DFT results

According to PBEsol on HSE06 geometries, oxygen-site fluorine neighboring hafnium-site titanium in m-hafnium(IV) oxide (0 charge state, spin-1/2, at the O site with 3 Hf neighbors at an average distance of 2.08 Å, near-C1 symmetry) has a net spin magnetization summed over all F sites of 0.02 electrons, a net spin magnetization summed over all Hf sites of 0.04 electrons, a net spin magnetization summed over all O sites of 0.08 electrons and a net spin magnetization summed over all Ti sites of 0.85 electrons. According to HSE06, oxygen-site fluorine neighboring oxygen-site fluorine in m-zirconium(IV) oxide (q = +1, S = 1/2, 3-fold and 3-fold coordinated O sites with mean Zr–O distances of 2.09 and 2.09 Å, approximate C1 symmetry) has a net spin magnetization summed over all F sites of 0.06 electrons, a net spin magnetization summed over all O sites of 0.25 electrons and a net spin magnetization summed over all Zr sites of 0.69 electrons.